Simulation summary

YScO2 [R-3m] by DFT-PBEsol → enthalpy of formation -3.0 eV per atom